r²SCAN predicts that intermetallic La₆Ag₅ in Immm, #71 has a unscreened plasma energy of free electrons of 2.94 eV, a least unscreened plasma energy over polarisations of 2.56 eV, a lowest plasmon of 10.53 eV, a plasmonic quality −ε1/ε2 at 633 nm of 0.50, a sunlight absorbed by an opaque piece of 40 % and a daylight through a 10 nm film of 37 %.

r²SCAN gives intermetallic La₂CuAu in Pmc2₁, #26 a unscreened plasma energy of free electrons of 2.49 eV, a least unscreened plasma energy over polarisations of 2.22 eV, a lowest plasmon of 11.20 eV, a plasmonic quality −ε1/ε2 at 633 nm of 0.65, a sunlight absorbed by an opaque piece of 38 % and a daylight through a 10 nm film of 37 %.